Simulation summary

## gas-phase dissociation GaH2Me⁻ → GaHMe + H⁻
ωB97M-V//ωB97X-D3(BJ) results
remark: not checked against measurements
D(0 K): 2.70 eV

## gas-phase dissociation Ti(vinyl)(OMe)3⁺ → Ti(OMe)3⁺ + C2H3
ωB97M-V//ωB97X-D3(BJ) results
remark: not checked against measurements
D(0 K): 1.33 eV

## gas-phase dissociation ScCl2(OEt)⁻ → ScCl(OEt) + Cl⁻
ωB97M-V//ωB97X-D3(BJ) results
remark: not checked against measurements
D(0 K): 2.89 eV

## F⁻ formation from gas-phase CF3COF⁻ by neutral loss of CF3CO, parent molecule: trifluoroacetyl fluoride
ωB97M-V//ωB97X-D3(BJ) results
remark: not checked against measurements
D(0 K): 2.28 eV

## gas-phase dissociation SiCl3(NEtMe)⁺ → SiCl2(NEtMe)⁺ + Cl
ωB97M-V//ωB97X-D3(BJ) results
remark: not checked against measurements
D(0 K): 2.85 eV

## gas-phase dissociation CHF2CN⁻ (much stretched) → CHFCN⁻ + F, parent molecule: difluoroacetonitrile
ωB97M-V//ωB97X-D3(BJ) results
remark: not checked against measurements; the ion is at best metastable; a dipole-bound anion wouldn't show in this basis
D(0 K): 2.79 eV

## fragmentation of gaseous SeO3⁺ to SeO2⁺ and a neutral O atom
ωB97M-V//ωB97X-D3(BJ) results
remark: not checked against measurements
D(0 K): 1.01 eV

## the gas-phase dissociation ZrF4(NCMe)⁺ (rearranged) → ZrF3(NCMe) + F⁺, NCMe: acetonitrile
ωB97M-V//ωB97X-D3(BJ) results
remark: not checked against measurements
D(0 K): 13.14 eV

## gas-phase dissociation CdMe2⁺ → CdMe + CH3⁺
ωB97M-V//ωB97X-D3(BJ) results
remark: not checked against measurements
D(0 K): 3.85 eV

## LaCl3⁺ formation via neutral loss of AsH3 from LaCl3(AsH3)⁺ in the gas phase
ωB97M-V//ωB97X-D3(BJ) results
remark: not checked against measurements
D(0 K): 1.47 eV

## the gas-phase dissociation GaH(OH)⁺ → Ga(OH) + H⁺
ωB97M-V//ωB97X-D3(BJ) results
remark: not checked against measurements
D(0 K): 7.20 eV

## the gas-phase dissociation NiBr2⁻ → NiBr + Br⁻
ωB97M-V//ωB97X-D3(BJ) results
remark: not checked against measurements
D(0 K): 2.92 eV

## gas-phase dissociation Rh(OMe)2⁻ (rearranged) → Rh(OMe)⁻ + OCH3
ωB97M-V//ωB97X-D3(BJ) results
remark: not checked against measurements; a ground state's spin is unsure; spin-contaminated
D(0 K): 3.73 eV

## the gas-phase dissociation Si(NMe2)2(OH)⁺ → Si(NMe2)2 + OH⁺
ωB97M-V//ωB97X-D3(BJ) results
remark: not checked against measurements
D(0 K): 11.01 eV

## gas-phase dissociation Al(vinyl)Cl2⁻ → AlCl2 + C2H3⁻
ωB97M-V//ωB97X-D3(BJ) results
remark: not checked against measurements
D(0 K): 4.06 eV

## gas-phase dissociation TeH(NEtMe)⁻ (in loosely held pieces) → Te(NEtMe)⁻ + H
ωB97M-V//ωB97X-D3(BJ) results
remark: not checked against measurements
D(0 K): 1.57 eV

## the gas-phase dissociation CH2Br2⁺ (rearranged) → CH2Br + Br⁺
ωB97M-V//ωB97X-D3(BJ) results
remark: not checked against measurements
D(0 K): 4.34 eV

## dissociation of Rh(PF3)3⁺ into Rh(PF3)2 and PF3⁺ in the gas phase
ωB97M-V//ωB97X-D3(BJ) results
remark: not checked against measurements
D(0 K): 5.36 eV

## gas-phase dissociation [(GaBr3)2]⁺ → GaBr3⁺ + GaBr3
ωB97M-V//ωB97X-D3(BJ) results
remark: not checked against measurements
D(0 K): 1.72 eV

## gas-phase dissociation CHCl=CHCl⁺ → CHClCH + Cl⁺, parent molecule: (Z)-1,2-dichloroethylene
ωB97M-V//ωB97X-D3(BJ) results
remark: not checked against measurements; the ion is twisted about the double bond
D(0 K): 7.67 eV

## the gas-phase dissociation SnH2(NH2)2⁺ → SnH2(NH2)⁺ + NH2
ωB97M-V//ωB97X-D3(BJ) results
remark: not checked against measurements
D(0 K): 1.51 eV

## F atom loss from gas-phase PtF3⁻ to give PtF2⁻
ωB97M-V//ωB97X-D3(BJ) results
remark: not checked against measurements
D(0 K): 2.98 eV

## gas-phase dissociation In(C5Me5)Me2⁻ (rearranged) → InMe2⁻ + C5Me5
ωB97M-V//ωB97X-D3(BJ) results
remark: not checked against measurements
D(0 K): 1.57 eV

## gas-phase fragmentation of SnCl2Br2⁺ to Br⁺ and neutral SnCl2Br
ωB97M-V//ωB97X-D3(BJ) results
remark: not checked against measurements
D(0 K): 4.12 eV

## SnF4(OH2)⁻(g, loosely bound complex) → SnF3(OH2)(g) + F⁻(g)
ωB97M-V//ωB97X-D3(BJ) results
remark: not checked against measurements
D(0 K): 3.60 eV

## the gas-phase dissociation (SiF3)2O⁺ → SiF3O + SiF3⁺, parent molecule: hexafluorodisiloxane
ωB97M-V//ωB97X-D3(BJ) results
remark: not checked against measurements
D(0 K): 2.30 eV

## the gas-phase dissociation W(CO)2(N2)⁻ → W(CO)(N2)⁻ + CO
ωB97M-V//ωB97X-D3(BJ) results
remark: not checked against measurements; spin-contaminated
D(0 K): 2.56 eV

## O atom loss from gas-phase SiOCl2⁻ to give SiCl2⁻
ωB97M-V//ωB97X-D3(BJ) results
remark: not checked against measurements
D(0 K): 6.03 eV

## gas-phase dissociation SiH3(iPr-amd)⁺ (rearranged) → SiH3⁺ + iPr-amd, iPr-amd: N,N'-diisopropylacetamidinato
ωB97M-V//ωB97X-D3(BJ) results
remark: not checked against measurements
D(0 K): 4.78 eV

## fragmentation of gaseous InFCl2⁺ to InCl2⁺ and a neutral F atom
ωB97M-V//ωB97X-D3(BJ) results
remark: not checked against measurements
D(0 K): 1.23 eV

## the gas-phase dissociation IrMeF⁺ (rearranged) → IrF + CH3⁺
ωB97M-V//ωB97X-D3(BJ) results
remark: not checked against measurements; includes a large, rough spin-orbit shift
D(0 K): 3.78 eV

## unimolecular decomposition Ru(CO)4(PF3)⁻ → PF3 + Ru(CO)4⁻ in vacuum
ωB97M-V//ωB97X-D3(BJ) results
remark: not checked against measurements
D(0 K): 0.49 eV